Simulation summary

1. AgReO4 (I41/a): the study of doping limits (r2SCAN, against HSE06's band edges) n-type doping limit below the conduction-band bottom 0.88 eV
2. Sr3P4 (Fdd2): the study of doping limits (r2SCAN+rVV10, against HSE06's band edges) n-type doping limit below the conduction-band bottom -0.45 eV, p-type doping limit above the valence-band top -0.31 eV